DFT results

Cd2Sn2Sb3N in C2 by r2SCAN+rVV10 -> adhesion energy per unit area on MgO(001) at the r²SCAN+rVV10 level 0.31 J m-2
AgNbO₃/PbHf₀.₇₅Ge₀.₂₅O₃, strained to AgNbO₃ (001) by a dielectric-dependent hybrid + spin-orbit coupling (remark: this method failed a lab check: barrier for electrons) -> ΔEc (second layer relative to the first layer) 0.910 eV
bcc Na(110) on fcc Cu(100), coincidence cell 3 by r2SCAN+rVV10 -> work of separation per unit area 1.32 J m-2, shortest nearest-neighbor distance across the interface 2.64 Å, V_CPD -1.73 eV
R-3m RbLaSe2(10-14) on P4/nmm LaOF(001) by r2SCAN+rVV10 with HSE06 band edges -> ΔEv (film relative to the substrate) 1.48 eV, ΔEc (film relative to the substrate) -2.04 eV
P63/mmc Hf(10-10) on I4/mmm Ba2ZrS4(001) by r2SCAN+rVV10 -> shortest nearest-neighbor distance across the interface 2.43 Å, interface dipole 1.42 eV
cubic PtSn₂(111) on hcp Lu(0001) by r2SCAN+rVV10 -> work of separation per unit area 2.47 J m-2, shortest nearest-neighbor distance across the interface 2.84 Å, V_CPD 0.712 eV
rhombohedral LiPb(101̄1) on monoclinic Pd₇Se₂(001) by r2SCAN+rVV10 -> work of separation per unit area 2.17 J m-2, shortest nearest-neighbor distance across the interface 2.71 Å, V_CPD -0.888 eV
perovskite SrBiO₃(011) on cuprite Cu₂O(111), coincidence cell 2 by r2SCAN+rVV10 -> work of separation per unit area 1.34 J m-2, shortest nearest-neighbor distance across the interface 1.84 Å, interface dipole -1.57 eV
delafossite PtCoO₂(011̄2)/orthorhombic BaTiO₃(010) by r2SCAN+rVV10 with HSE06 band edges (remark: this method failed a lab check: a barrier's change between two metals on one substrate) -> n-type SBH 0.442 eV, p-type SBH 3.07 eV
monoclinic TiO(201)/orthorhombic MgB₇(010) by r2SCAN+rVV10 with HSE06 band edges (remark: this method failed a lab check: a barrier's change between two metals on one substrate) -> n-type SBH 0.701 eV, p-type SBH 1.45 eV
R-3m SrCN2(11-20) on Ibam Ba2ZnAs2(110), fit 2 by r2SCAN+rVV10 with HSE06 band edges -> ΔEv (film relative to the substrate) -2.41 eV, ΔEc (film relative to the substrate) 0.880 eV
amorphous Ti0.8Zr0.2O2 on GaN by r2SCAN with hybrid band edges (remark: a learned potential made the glass) -> valence band offset (VBO, hole barrier) 0.863 eV